Simulation summary

amorphous HfO2 with 6.7 F atoms/nm², surface Hf atom (bonded to 4 O and 2 F, and to O of the adsorbate; 3.3 Å below the adsorbate-free surface's top heavy atom) beside intact adsorbed hexafluoroacetylacetone (enol), adsorption density 0.84 nm⁻² by r²SCAN on r²SCAN+rVV10 geometries (remark: one small patch, and a learned potential made the glass; the surface is metastable, as it has a lower form; a bond of the surface opens) => Bader charge of Hf (ground state) 2.67 e, Bader charge of Hf (with the core hole, counting its charge) 2.82 e
beta-Ga2O3 in C2/m, Hf on Ga's site next to Zn on Ga's site, charge 0, on the Ga site with 6 O at 1.94 to 2.07 Å, atom: Hf with 6 O at 1.97 to 2.19 Å, part of the defect by r2SCAN => Bader charge of Hf (ground state) 2.64 e
zircon-type hafnium orthosilicate, phosphorus incorporated on the silicon sublattice adjacent to lanthanum incorporated on the hafnium sublattice, charge state -2 by r2SCAN => Bader charge of Hf (one atom 4.3 Å from the defect's centre) 2.68 e, Bader charge of O (one atom 4.5 Å from the defect's centre) -1.49 e, Bader charge of O (mean over 2 atoms 4.6 Å from the defect's centre) -1.48 e
monoclinic zirconium dioxide, oxygen interstitial adjacent to hafnium incorporated on the zirconium sublattice, charge -2, atom: Hf with 7 O at 2.04 to 2.33 Å, part of the defect by r2SCAN => Bader charge of Hf (ground state) 2.62 e
Pd2Si (palladium silicide) in P-62m, hafnium diffusing by the vacancy mechanism, substitutional on the Pd site, paired with V_Pd by r2SCAN => Bader charge of Hf (in the lowest state) 1.79 e, magnetic moment of Hf (in the lowest state) 0 μB, relaxation volume (in the lowest state) -0.3 Å³, shortest Hf-Pd distance (in the lowest state) 2.80 Å, shortest Hf-Si distance (in the lowest state) 2.81 Å
monoclinic HfO2(010) slab contacted on both sides by TiN(001), with a surplus of 3.7 O atoms nm⁻², Hf atom (bonded to 5 O at 1.94 to 2.25 Å and 1 H at 2.21 Å; bonded to the added H; 3.0 Å into the monoclinic HfO2(010) from the electrode's outer plane) at H on O's site (2.0 Å into the monoclinic HfO2(010) from the electrode's outer plane) in a stack by r2SCAN (remark: one small model of the interface) => Bader charge of Hf (ground state) 2.66 e, gain of electrons on the atom with a core hole (in the bands within about 1 eV of the Fermi level) 0.41
Ta-site Hf in amorphous Ru37Ta37N26, averaged over the different sites by r2SCAN (remark: a learned potential made the glass) => Bader charge of Hf 1.92 e, Bader volume of Hf 12.2 Å³, magnetic moment of Hf 0 μB, distance from Hf to its nearest atom 2.12 Å
Ta-site Hf in amorphous Ta39Al14N47, averaged over the different sites by r2SCAN (remark: a learned potential made the glass) => Bader charge of Hf 1.85 e, Bader volume of Hf 12.7 Å³, magnetic moment of Hf 0 μB, distance from Hf to its nearest atom 2.15 Å
Ta2N (ditantalum nitride) in P-31m, hafnium incorporated on the tantalum sublattice by r2SCAN => Bader charge of Hf 1.44 e, magnetic moment of Hf 0 μB, relaxation volume 2.3 Å³, shortest Hf-N distance 2.19 Å
MoSi2 (molybdenum disilicide) in I4/mmm, (001) cleavage with Hf replacing Mo atoms at the fracture plane, C11b structure, 2.44 Hf per nm² or 1 per 4 primitive cells of the plane, charge-neutral cell, cleaved between atomic planes 1.33 Å apart, Si-terminated on both sides, Hf at the relaxed surface after cleavage by r2SCAN => Bader charge of Hf 1.42 e, shortest Hf-Si distance 2.618 Å, height of Hf above the outermost host atom -0.86 Å
Ir (iridium) in Fm-3m, (111) cleavage with Hf replacing Ir atoms at the fracture plane, hafnium sheet concentration 3.91/nm², equivalent to 1 in every 4 primitive planar cells, neutral supercell, to be split at an interlayer distance of 2.22 Å, Hf in the still intact crystal by r2SCAN => Bader charge of Hf 1.83 e, shortest Hf-Ir distance 2.718 Å, expansion normal to the sheet 0.12 Å
monoclinic-phase HfO2(010) between two Pt(111) electrodes, Hf atom (bonded to 4 O at 1.97 to 2.08 Å, 1 Pt at 2.67 Å and 1 N at 2.74 Å; bonded to the added N; 2.5 Å into the monoclinic HfO2(010) from the electrode's outer plane) at interstitial N (1.2 Å outside the electrode's outer plane) in a stack by r2SCAN (remark: one small model of the interface) => Bader charge of Hf (ground state) 2.59 e, gain of electrons on the atom with a core hole (in the bands within about 1 eV of the Fermi level) 0.16
NbN (niobium mononitride) in P-6m2, hafnium diffusing by the vacancy mechanism, substitutional on the Nb site, paired with V_Nb by r2SCAN => Bader charge of Hf (in the lowest state) 1.99 e, magnetic moment of Hf (in the lowest state) 0 μB, relaxation volume (in the lowest state) -2.9 Å³, shortest Hf-N distance (in the lowest state) 2.21 Å